crystal; symmetry; functional; calculated energy band gap [eV]
CsCdZn3As3; #25; DFT-LDA; 0.0